DFT results

Calculations on substitutional palladium on the nickel site in Mn₄NiAuN₂ (P6̄m2, No. 187) (1-in-4 replacement) with WC yield a density of states within about 0.4 eV of the Fermi level of 0.643 states/eV per atom, a spin polarisation near the Fermi level of -26.05 %, a net spin moment of the cell of 46.56 μB and a largest spin moment on one atom of 3.029 μB.
Calculations on substitutional hafnium on the zirconium site (next to 1 N) in Zr₂Nb₂CN (P4mm, No. 99) (25% Hf substitution) with DFT-HSE06 yield a density of states within about 0.4 eV of the Fermi level of 0.423 states/eV per atom.
Calculations on Pt3In8Ga (Pm-3m) with MACE-MPA-0 (machine-learned potential) yield a longitudinal speed of sound in a polycrystal of 3.294 km/s, a transverse speed of sound in a polycrystal of 1.668 km/s and an elastic Debye temperature of 195.4 K.
Calculations on the (110) surface of CoPtNi3Al3 (P4mm) (4.0 Å film) with DFT-HSE06 yield a density of states within about 0.2 eV of the Fermi level of 0.333 states/eV per atom.
With PET-OMat-S (machine-learned potential), we obtain for ordered EuSe₀.₅S₁.₅ (Imm2, No. 44) a bulk modulus of 35 GPa.
Calculations on the (112̄0) facet of FrLuS₂ (R3̄m, No. 166) (thickness t = 7.9 Å) with DFT-r2SCAN yield an electron affinity of 1.6 eV.
Calculations on a neutral Te vacancy (site 2 of 3) in Cd2STe (P3m1) (36-atom cell) with M06-2X yield a calculated widest gap near the Fermi level of 3.225 eV and a calculated gap between filled and empty levels of 3.225 eV.
With DFT-PBEsol, we obtain for the (1 0 0) facet of Ag₃Te (I4/mmm, No. 139) (thickness t = 4.3 Å) a surface energy of 0.7 J/m2.